First-principles data

formula  symmetry  system  theory  remark  result
Sn₆SiO₈  F4̄3m, No. 216  +1.12% shear strain between [110] and [001]  PBEsol  doubtful: the cells may differ in a second way, such as a distortion that only some of them made, so their differences needn't come from the stated change  long-wavelength refractive index n_∞ averaged over polarisation directions 2.391
Sc3Au2Zn3  P-62m  -  PET-OMAD-S (machine-learned potential)  -  elastic stiffness c44 54.46 GPa; ν (Hill average) 0.324; speed of sound (longitudinal, polycrystalline) 4.114 km/s; v_t (polycrystal) 2.101 km/s; Debye temperature (elastic) 265.8 K
In₅AsSb₄  Cm, No. 8  -  PBEsol  -  Hill shear modulus 21.56 GPa; isotropic Young's modulus in the Voigt–Reuss–Hill (VRH) scheme 55.74 GPa; ν (Hill average) 0.293; empirical Vickers hardness estimate 3.255 GPa; speed of sound (longitudinal, polycrystalline) 3.602 km/s; v_t (polycrystal) 1.949 km/s
BaNiBr6  R-3m  -  LDA  -  formation energy -1.28 eV/atom